Computed values

[GGA-PBEsol] cubic ThPdPb [F4̄3m], Pt_Pd, 1 in 8: substitution energy E_sub = -0.49 eV
[r²SCAN+SOC] tetragonal SrAuCuGe₂ [I4̄m2], Al_Ge, 1 in 10 (remark: doubtful: it includes the strain energy of another functional's geometry): substitution energy E_sub = -0.05 eV
[HSE] monoclinic Nb₅V [C2/m], Hf_Nb (site 3 of 3), 1 in 20: substitution energy E_sub = 0.47 eV
[BEEF-vdW] L12 Pt₃Ag, Pd_Pt, 1 in 24 (remark: doubtful: it includes the strain energy of another functional's geometry): substitution energy E_sub = -0.09 eV
[r²SCAN] monoclinic BaWN₃ [C2/m], O_N (next to 1 N), 1 in 18: substitution energy E_sub = -0.80 eV
[HSE] MoCuAl4 [I4/mmm], In substituting for Al, 1 in 16: substitution energy E_sub = 0.54 eV
[r²SCAN+D3(BJ)] monoclinic Ti₅ZnGa₂ [C2/m], Au_Zn, 1 in 4: substitution energy E_sub = -0.61 eV
[GGA-PBEsol] monoclinic La₄SbAs₂Te [P2/m], Br_Te, 1 in 4: substitution energy E_sub = -0.20 eV
[r²SCAN] tetragonal LaSc₂O₄ [I4₁/amd], Mo_Sc, 1 in 8: substitution energy E_sub = 3.76 eV
[SevenNet-0 (machine-learned potential)] Cu2Al3 [P-3m1], Ir substituting for Al (11-fold site), 1 in 18: substitution energy E_sub = -1.54 eV
[PET-OMat-S (machine-learned potential)] tetragonal Ga₂SbS₄ [I4/m], Ge_Sb, 1 in 4: substitution energy E_sub = 0.17 eV
[rVV10] triclinic MgP₂H₁₀O₁₀ [P1̄], Te_P, 1 in 4: substitution energy E_sub = 5.14 eV
[PET-OMAD-S+D3(BJ) (machine-learned potential)] monoclinic In₃Ga₃Al₂Sb₈ [Cm], Si_Ga (site 1 of 3), 1 in 9: substitution energy E_sub = 0.77 eV
[r²SCAN+SOC] hexagonal La₃TiBi₅ [P6₃/mcm], Ca_La, 1 in 12 (remark: doubtful: it includes the strain energy of another functional's geometry): substitution energy E_sub = 0.73 eV
[GGA-PBEsol] rhombohedral Ba₂Pt₆GaGe [R3̄m], K_Ba, 1 in 6: substitution energy E_sub = 1.88 eV
[HSE] rhombohedral Cs₃Ag₃P₂ [R3̄m], Mg_Ag, 1 in 12 (remark: doubtful): substitution energy E_sub = 0.81 eV
[GGA-PBEsol] tetragonal HfZrTi₂N₄ [P4/mmm], Mo_Ti, 1 in 8 (remark: doubtful): substitution energy E_sub = 2.95 eV
[SevenNet-0 (machine-learned potential)] BaLa5Sb6 [C2/m], Zr substituting for La (site 3 of 3), 1 in 15: substitution energy E_sub = 1.46 eV
[r²SCAN+rVV10+SOC] triclinic NbReS₄ [P1̄], Bi_Nb, 1 in 6 (remark: doubtful: it includes the strain energy of another functional's geometry): substitution energy E_sub = 4.64 eV
[HSE] orthorhombic RuN₂ [Pnnm], Mo_Ru, 1 in 8 (remark: doubtful: it includes the strain energy of another functional's geometry): substitution energy E_sub = -0.40 eV
[PET-OMat-S (machine-learned potential)] tetragonal Zn₂SnSiP₄ [I4̄], Ge_Si, 1 in 5: substitution energy E_sub = 0.41 eV
[MS-B86bl] monoclinic In₂Ga₄As₅Sb [C2], P_As (site 1 of 3), 1 in 10 (remark: doubtful: it includes the strain energy of another functional's geometry): substitution energy E_sub = 0.05 eV
[HSE] Al3NP2 [Imm2], Zn substituting for Al (next to 2 N), 1 in 27 (remark: doubtful: it includes the strain energy of another functional's geometry): substitution energy E_sub = 1.81 eV
[r²SCAN] orthorhombic InAl₃N₄ [Cmmm], Sc_In, 1 in 4: substitution energy E_sub = -5.14 eV
[mBEEF] YCu4Al2 [I4/mmm], Ni substituting for Cu, 1 in 16 (remark: doubtful: it includes the strain energy of another functional's geometry): substitution energy E_sub = -0.24 eV
[HSE] tetragonal HfZr₂TiN₄ [P4mm], W_Zr (site 1 of 2), 1 in 8: substitution energy E_sub = 3.79 eV
[GAM] trigonal In₈P₅As₃ [P3m1], Si_P (site 5 of 5), 1 in 15 (remark: doubtful: it includes the strain energy of another functional's geometry): substitution energy E_sub = 1.61 eV
[PBEsol+D3(BJ)] monoclinic Mg₂Cd₄S₃Se₃ [P2/m], Cl_Se (next to 2 Cd and 4 Mg), 1 in 6 (remark: doubtful: it includes the strain energy of another functional's geometry): substitution energy E_sub = -0.59 eV
[r²SCAN] hexagonal CaPt₄Ga₆ [P6̄m2], Al_Ga (5-fold site), 1 in 18: substitution energy E_sub = -0.62 eV
[r²SCAN] cubic Ag₃SO₄F [P4̄3m], Cd_Ag, 1 in 12 (remark: doubtful): substitution energy E_sub = -0.89 eV
[BEEF-vdW] hexagonal YNiZn₄ [P6̄m2], Li_Zn (6-fold site), 1 in 24: substitution energy E_sub = 0.11 eV
[HSE] tetragonal Pt₅SnSb [P4/mmm], Bi_Sb, 1 in 4 (remark: doubtful: it includes the strain energy of another functional's geometry): substitution energy E_sub = 1.10 eV